At the r2SCAN+SOC level, LaCu2SnSb (P4/nmm) shows an electronic density of states near the Fermi level (within about 0.2 eV) of 0.110 states/eV per atom.
At the PBEsol level, the (001) face of tetragonal YCu4P2 (P42/mnm, tetragonal) (7.5 Å thick layer) shows an electronic density of states near the Fermi level (within about 0.2 eV) of 0.303 states/eV per atom.
At the r2SCAN+SOC level, the (010) face of Rh2O3(II) (7.7 Å thick layer) shows a vacuum work function of 5.56 eV.
At the r2SCAN+SOC level, Y5Ir4In (P4/mmm) (remark: doubtful: it includes the strain energy of another functional's geometry) shows an E_f of -0.82 eV per atom.
According to HSE06, Ta12FeOsRu2 (Cm) has an E_f of -0.19 eV per atom.
At the r2SCAN level, a (100) thin film of Ba2TiSe4 (approximately 7 Å thick, indexed in the ordered unit cell, with S on the outermost Se sites) (remark: doubtful: the smearing may have much effect on the result) shows a valence band maximum below the vacuum level of 4.20 eV.
At the mBEEF level, the (100) face of orthorhombic AuSnBi2 (Pmmn, orthorhombic) (7.8 Å thick layer) shows a vacuum work function of 4.45 eV.
At the PBEsol level, the (11-20) surface of HfTa3C2As2 (P3m1) (6.6 Å film) shows a vacuum work function of 4.16 eV.
According to r2SCAN, a Cr atom occupying a W lattice site (Cr_W) in a sheet of WMo2S6 (substituted fraction x = 1/4) has a valence band maximum below the vacuum level of 6.06 eV.
According to r2SCAN, V substituting for Ti in TiNb2Cu (P4mm) (1 in 8) has a substitution energy E_sub of 0.40 eV.
At the PET-OMAD-S (machine-learned potential) level, orthorhombic W2Mo4AlGa (Pmmm, orthorhombic) shows an aggregate shear-wave velocity V_S of 3.293 km s⁻¹ and a θ_D from elastic constants of 442.9 K.
According to PET-OMat-S (machine-learned potential), the neutral Cd vacancy (V_Cd) (site 1 of 4) in rhombohedral Cd4Zn3S6Se (R3m, rhombohedral) (vs. pure elements, 42 atoms/cell) has a formation energy E_f of 3.41 eV.